First-principles data

When the cesium yttrium thallium telluride CsY₂TlTe₄ in P-6m2 is calculated with SCAN, the ΔHf is -1.39 eV per atom.

We ran LDA on the nickel aluminum germanide Ni₄AlGe₃ in Im-3m and found that its K0 is 171 GPa.